DFT results

PBEsol gives rhombohedral La₂C (R3̄m) a magnetic moment of 0.0 μB per atom.
r2SCAN+rVV10 predicts that orthorhombic GaAl₄Sb₅ (Imm2) has a minimum site-exchange energy of two unlike atoms of 0.00 eV.
r²SCAN predicts that SmNiSi3 (Cmmm) has an average vacancy-set energy of 2.11 eV.
HSE06 predicts that rhombohedral In₃GaO₆ (R3̄) has a calculated min. direct gap of 3.07 eV and a calculated Eg^SOC of 2.99 eV.
the study of doping limits (r2SCAN, against HSE06's band edges) gives La₂Hf₂O₇ pyrochlore an EC − EF at the n-type doping limit of 0.812 eV and an EF − EV at the p-type doping limit of 1.17 eV.
HSEsol predicts that triclinic CaCd₁₅Zn₈Se₁₆S₈ (P1) has a calculated bandgap of 2.0 eV.
HSE06 gives triclinic LaIn₁₇Al₆O₃₆ (P1) a calculated bandgap of 3.4 eV.
r2SCAN+rVV10 gives the (100) surface of ScO (Fm-3m) an E_surf of 1.3 J m⁻².
HSE06 gives orthorhombic TbTiTaO₆ (Pmn2₁) a theoretical density of 7.61 g/cm^3 and a decomposition energy ΔEd (compound minus competing phases) of 13 meV/atom.
G₀W₀@r2SCAN predicts that rhombohedral GaCrO₃ (R3̄) (start: r²SCAN) has a G0W0 quasiparticle band gap (r2SCAN starting point) of 4.47 eV, a spin-conserving Eg^dir (G0W0/r²SCAN) of 4.49 eV, a CBM spin splitting (G0W0, r²SCAN starting point) of 0.00 eV and a spin splitting ΔE_VBM (G₀W₀/r²SCAN) of 0.00 eV.
r2SCAN+rVV10 predicts that Nb2S (P4/nmm) has a magnetic moment of 0.0 μB per atom.
r²SCAN predicts that tetragonal Gd₂BiN (P4/nmm) has a V/N of 24 Å3/atom.
the RPA on parting layers (on PBEsol's orbitals, with r2SCAN+D4's spacing and relaxation) predicts that orthorhombic PrO(NO₃) (Aem2) has a RPA exfoliation energy of 12.1 meV Å⁻².
G₀W₀@r2SCAN (with r2SCAN's spin-orbit coupling added) predicts that monoclinic YAl₃N₄ (Cm) has a calculated minimum direct band gap (G0W0+SOC) of 4.69 eV and a calculated direct QP gap minus fundamental QP gap (G_0W_0, SOC included) of 0.59 eV.
r²SCAN gives a cubic Sr₃AgO₄(310) slab (Pm3̄m) (remark: perhaps lowered by a distortion) an E_surf of 0.8 J m⁻².
r²SCAN gives hexagonal AlB₂ (P6/mmm) a K0 of 194 GPa. In experiments on it, the bulk modulus is 170 GPa.